{"formula": "CsCl", "sg": "F-43m", "xc": "PET-OMAD-S (machine-learned potential)", "energy relative to the CsCl type structure [meV/atom]": 81.78}